Computed values

When the band of the symmetric Ru-C stretch of CH2 bonded to C and three Ru (mixed with the skeletal bend at Ru bonded to C and 9 Ru; 2 modes per cell) at the reacting site after the step ZnEt* → Zn* + Et* (earlier: ZnEt2 dissociates at its bond to Et) on clean Ru(0001) (1.0 nm² cell) is calculated with rev-vdW-DF2 (remark: the product may have lower forms), the ⟨d⟩ of the stretching bonds is 2.213 angstrom.